Computed values

SevenNet-l3i5 (machine-learned potential) gives Pb2SnSSe2 in Imm2 an average volume per atom of 28.3 Å3/atom.
LDA gives Li4ZnN2 in R-3m, No. 166 a lowest ω_opt(Γ) (< 0 if imaginary) of 209.4 cm^-1.
PBEsol gives GaAl2N2Sb in P2_1, No. 4 a K0 of 125 GPa.
HSE06 gives CoGe2 in Fm-3m, No. 225 (remark: without LO-TO splitting) an ω_max(Γ) of 234 cm^-1.